Simulation summary

compound & case & functional & remark & coadsorption energy of the two molecules before reaction (negative = bound) [eV] & overall reaction energy, separated reactants to separated products [eV] & final-state energy before desorption, relative to the separated reactants [eV] & co-desorption energy of the two gaseous products [eV] \\
\hline
hydroxylated (0001) surface of α-quartz SiO₂ with 9.7 geminal silanol groups nm⁻² & etch step (*O)2Si(OH)2 + HF(g) + HF(g) → (*O)2SiF(OH) + HF(g) + H2O(g) (HF replacing OH, with a second HF as the proton's relay), 1.44 nm² cell & ωB97M-V//r2SCAN+rVV10 with a CCSD(T) cluster correction & not checked against measurements & -0.79 & -0.10 & -1.13 & 1.03 \\